{"compound": "cubic SiC", "space_group": "F-43m", "system": "γ-line for a rigid shift of 1/2[1-10] on the (111) plane, shuffle set, free-hole concentration of 2×10²⁰ cm⁻³", "method": "r2SCAN meta-GGA", "remark": "not checked against measurements", "unstable stacking energy, atoms relaxed laterally as well as along the fault normal [mJ/m²]": 3790, "u_max/u_slip on the γ-line, relaxed both normal to the plane and sideways": 0.5}